When a Ga atom (bonded to 4 O at 1.80 to 1.89 Å) in amorphous In-Ga-Zn oxide (In:Ga:Zn = 1:3:2) (defect-free, quenched sample 3) is calculated with r²SCAN (remark: such values missed their lab check; a learned potential made the glass), the ⁷¹Ga C_Q is 22.1 MHz and the EFG asymmetry parameter η is 0.49. When a Ga atom (bonded to 4 O; 3.06 Å from the defect) at interstitial H (charge -1; as a hydroxyl; nearest metals Ga at 2.4 Å, In at 2.5 Å, In at 2.6 Å, In at 2.8 Å and Ga at 3.0 Å) in InGaZnO4 in a low-density amorphous state at 4.75 g/cm³ is calculated with LAK on r²SCAN geometries (remark: such values missed their lab check; a learned potential made the glass; it may ionize in a larger cell; metals trap two of the electrons, and in HSE06 such forms are almost never as stable as charge +1), the ⁷¹Ga C_Q is 16.8 MHz. When a Ga atom (bonded to 4 O at 1.81 to 1.92 Å) in amorphous In-Ga-O with In:Ga = 1:5 (quenched, defect-free, sample ID 1) is calculated with HSE06 on r²SCAN geometries (remark: such values missed their lab check; a learned potential made the glass), the ⁷¹Ga C_Q is 25.0 MHz. We ran r²SCAN on a Ga atom (bonded to 5 O; 3.75 Å from the defect) at an O vacancy holding one H (charge +1; as H on metal; the missing O was bonded to 2 In and 2 Ga; nearest metals In at 2.2 Å, Ga at 2.4 Å, Ga at 2.4 Å, In at 2.8 Å and Ga at 3.4 Å) in amorphous In-Ga-O with In:Ga = 1:1 (remark: such values missed their lab check; a learned potential made the glass) and found that its ⁷¹Ga C_Q is 12.9 MHz and its EFG asymmetry parameter η is 0.38. When a Ga atom (bonded to 5 O at 1.83 to 2.19 Å) in non-crystalline In–Ga–Zn oxide with [In]:[Ga]:[Zn] = 2:2:1 (quenched, defect-free, sample ID 4) is calculated with r²SCAN (remark: such values missed their lab check; a learned potential made the glass; the sign means little, as η is near 1), the ⁷¹Ga C_Q is -11.8 MHz and the EFG asymmetry parameter η is 0.99. When a Ga atom (bonded to 4 O at 1.85 to 1.91 Å) in non-crystalline In–Ga–Zn oxide with [In]:[Ga]:[Zn] = 4:1:1 (quenched, defect-free, sample ID 2) is calculated with r²SCAN with semicore states (remark: such values missed their lab check; a learned potential made the glass), the ⁷¹Ga C_Q is 34.4 MHz. When a Ga atom (bonded to 4 O; 1.57 Å from the defect) at an O vacancy holding one H (charge -1; as H on metal; the missing O was bonded to 3 Ga; nearest metals Ga at 1.3 Å, Ga at 1.6 Å, Ga at 2.6 Å, Ga at 3.5 Å and Ga at 3.5 Å) in amorphous form of Ga2O3 is calculated with r²SCAN (remark: such values missed their lab check; a learned potential made the glass; metals trap two of the electrons, and in HSE06 such forms are almost never as stable as charge +1), the ⁷¹Ga C_Q is 22.3 MHz and the EFG asymmetry parameter η is 0.37. When a Ga atom (with a share of the trapped electrons; neighbours O at 1.88, 1.91, 1.98 and 2.15 Å; nearest metal In at 2.79 Å; 3.64 Å from the defect) at interstitial H (charge -1; as a hydroxyl; nearest metals Zn at 2.5 Å, Zn at 2.5 Å, Zn at 2.5 Å, Ga at 3.2 Å and Ga at 3.2 Å) in non-crystalline In–Ga–Zn oxide with [In]:[Ga]:[Zn] = 1:2:1 is calculated with HSE06 on r²SCAN geometries (remark: such values missed their lab check; a learned potential made the glass; metals trap two of the electrons, and in HSE06 such forms are almost never as stable as charge +1; includes a lasting rearrangement of the glass; the sign means little, as η is near 1), the ⁷¹Ga C_Q is 10.4 MHz and the EFG asymmetry parameter η is 0.95. When a Ga atom (bonded to 4 O; 3.70 Å from the defect) at an O vacancy (charge 0; the missing O was bonded to 2 Ga and 2 Zn; nearest metals Ga at 1.4 Å, Ga at 1.6 Å, Zn at 2.1 Å, Zn at 2.6 Å and Ga at 3.4 Å) in amorphous Ga-Zn-O with Ga:Zn = 2:1 is calculated with HSE06 on r²SCAN geometries (remark: such values missed their lab check; a learned potential made the glass), the ⁷¹Ga C_Q is 31.0 MHz.